Simulation summary

NH2/NH-terminated β-Si3N4(0001) (6.0 NH2 nm⁻², 6.0 NH nm⁻²), band of the Hf-N stretch of NH bonded to Hf and N (mixed with the rock of NH2 bonded to Hf and Si; one mode per cell) at the reacting site after the step N-HfCl3* + N2H4 → N-HfCl2(NHNH2)* + HCl (earlier: HfCl4 binds at N-H and loses Cl as HCl), supercell cross-section 1.5 nm² by PBEsol (remark: not checked against measurements; the product may have lower forms; less sure, as it couples to atoms that were held) → infrared band strength per cell for out-of-plane polarisation 13 km/mol
bare ruthenium (0001) substrate, band of the symmetric Ru-N stretch of NH2 bonded to two Ru (one mode per cell) at the reacting site after the step NH3 → NH2* + H* (NH3 dissociates at a bond to H), supercell cross-section 1.0 nm² by r2SCAN+rVV10 (remark: not checked against measurements; the product may have lower forms) → infrared band strength per cell for out-of-plane polarisation 0.6 km/mol
bare Si(001)-2×1, band of the bend of SiH bonded to C and two Si (mixed with the C-Si stretch of SiH2 bonded to C and Si; skeletal bend at C bonded to four Si; the highest in wavenumber of 3 such; one mode per cell) at the reacting site after the step Si2H6(g) → Si2H5* + H* (at the two atoms of one dimer (bare Si and bare C)), supercell cross-section 2.4 nm² by PBEsol (remark: not checked against measurements; the product may have lower forms; rough, from few k-points) → infrared intensity per cell, sum of the two in-plane polarizations 10 km/mol
a-InGaZnO4 terminated by OH at an areal density of 6.9 nm⁻², band of the bend of OH bonded to two Zn (one mode per cell) at the reacting site before the step O-H* + MoO2Cl2 → O-MoO2Cl* + HCl, supercell cross-section 1.2 nm² by PBEsol (remark: not checked against measurements; one small patch, and a learned potential made the glass; rough, from few k-points) → infrared intensity per cell, sum of the two in-plane polarizations 140 km/mol
a-SiO2 terminated by OH at an areal density of 4.1 nm⁻², band of the Si-O stretch of OH bonded to Si (mixed with the motion of the slab's own bonds; the lower in wavenumber of 2 such; one mode per cell) at the reacting site before the step O-H* + (O)2Hf(C5H5)(NMe2)* → (O)3Hf(C5H5)* + HNMe2 (earlier: HfCp(NMe2)3 binds at O-H and loses NMe2 as HNMe2, then the grafted group loses NMe2 as HNMe2 to another O-H), supercell cross-section 1.5 nm² by PBEsol (remark: not checked against measurements; one small patch, and a learned potential made the glass; rough, from few k-points) → infrared intensity per cell, sum of the two in-plane polarizations 240 km/mol
amorphous Al2O3 with 7.2 OH per nm², band of the Al-O stretch of OH bonded to Al (one mode per cell) at the reacting site before the step O-H* + SiMe3(NMe2) → O-SiMe3* + HNMe2, 1.1 nm² cell by PBEsol (remark: not checked against measurements; one small patch, and a learned potential made the glass) → infrared band strength per cell for out-of-plane polarisation 29 km/mol
hydroxylated m-HfO2(-111) (2.3 terminal OH and 2.3 μ-OH per nm²), band of the Hf-O stretch of O bonded to three Hf and Si (one mode per cell) at the reacting site after the step O-H* + SiCl4 → O-SiCl3* + HCl, supercell cross-section 1.3 nm² by PBEsol (remark: not checked against measurements; the product may have lower forms; less sure, as it couples to atoms that were held) → infrared band strength per cell for out-of-plane polarisation 0.4 km/mol
bare copper (111) substrate, band of the rock of CH3 bonded to C (mixed with the C-C stretch of CH3 bonded to C; one mode per cell) at the reacting site after the step EtSH → SEt* + H* (EtSH dissociates at a bond to H), supercell cross-section 0.9 nm² by rev-vdW-DF2 (remark: not checked against measurements; the product may have lower forms) → infrared band strength per cell for out-of-plane polarisation 2.5 km/mol
Ge(100)-2×1 saturated with one SH and one H per dimer (SH groups aligned on one side of the row), band of the Ge-S stretch of S bonded to Ge and Hf (mixed with the Hf-S stretch of S bonded to Ge and Hf; one mode per cell) at the reacting site after the step S-H* + Hf(NMe2)4 → S-Hf(NMe2)3* + HNMe2, supercell cross-section 1.3 nm² by r2SCAN+rVV10 (remark: not checked against measurements; the product may have lower forms) → infrared band strength per cell for out-of-plane polarisation 45 km/mol
H-covered GaN(0001), band of the Ga-H stretch of GaH bonded to three N (2 modes per cell) at the reacting site before the step H* + H* → H2(g) (at two neighbouring top atoms (Ga-H and Ga-H); with H on three top atoms in four), 1.0 nm² cell by r2SCAN+rVV10 (remark: not checked against measurements) → infrared band strength per cell for out-of-plane polarisation 58 km/mol
clean Si0.5Ge0.5(001) (2 × 1), band of the scissor of SiH2 bonded to two Si (mixed with the antisymmetric deformation of SiH3 bonded to Si; one mode per cell) at the reacting site after the step Si2H6(g) → Si2H5* + H* (at the two atoms of one dimer (bare Si and bare Si)), supercell cross-section 2.5 nm² by r2SCAN+rVV10 (remark: not checked against measurements; the product may have lower forms) → infrared band strength per cell for out-of-plane polarisation 5.2 km/mol